Computed values

AlGaSb (Al fraction 0.125)/GaAsSb (Sb fraction 0.75) heterostructure, coherently strained to (001)-oriented GaSb
functional: HSE06 + SOC
conduction band offset E_c(GaAs0.25Sb0.75) − E_c(Al0.125Ga0.875Sb): -0.366 eV
valence band offset E_v(Al0.125Ga0.875Sb) − E_v(GaAs0.25Sb0.75): -0.025 eV
calculated bandgap of Al0.125Ga0.875Sb: 0.716 eV
calculated bandgap of GaAs0.25Sb0.75: 0.325 eV